Simulation summary

- As_In point defect in suspended monolayer InSe: rev-vdW-DF2 (remark: such values missed their lab check) trap level E_t − E_v (+1/+2) -0.30 eV, trap depth E_c − E_t (+1/+2) 1.76 eV, defect level ε(+2/+1) with respect to the vacuum level -6.46 eV, trap level E_t − E_v (-2/-1) 2.35 eV, trap depth E_c − E_t (-2/-1) -0.89 eV, defect level ε(-1/-2) with respect to the vacuum level -3.81 eV
- HfZrO4 (space group P-1), C on Zr's site, an ordered alloy: DD-RSH-CAM (remark: the carriers may be the host's own; a charge may not be stable) trap level E_t − E_v (+3/+4) 0.95 eV, trap depth E_c − E_t (+3/+4) 5.57 eV
- monoclinic hafnium(IV) oxide, C in an interstitial position (Cᵢ), M_tot = 1 μ_B at q = +3, M_tot = 0 μ_B at q = +2, metastable state at q = +3: HSE06 (remark: one charge is never the lowest (negative U)) trap level E_t − E_v (+2/+3) 0.83 eV, trap depth E_c − E_t (+2/+3) 4.89 eV
- C-substituted h-BN monolayer with an adjacent V_N, C on the B sublattice, free-standing: rev-vdW-DF2 (remark: such values missed their lab check) trap level E_t − E_v (+1/+2) -1.24 eV, defect level ε(+2/+1) with respect to the vacuum level -7.22 eV, trap level E_t − E_v (0/+1) 0.90 eV, defect level ε(+1/0) with respect to the vacuum level -5.08 eV, trap level E_t − E_v (-1/0) 4.28 eV, defect level ε(0/-1) with respect to the vacuum level -1.70 eV